Simulation summary

## NiTiSi4 [P4/mmm, #123], constrained to the CoNiSi4 lattice
DFT-PBE results
density of states within about 0.2 eV of the Fermi level: 0.378 states/eV per atom

## CuInSn2 [P-6m2]
DFT (r2SCAN) results
volume: 24 Å³ per atom

## 1T-hafnium diselenide [P-3m1, #164]
optB88-vdW results
volume: 26 Å³ per atom

## Ga2CaSi2O8 [P-3c1, #165]
vdW-DF-cx results
mean electron effective mass: 0.45 electron masses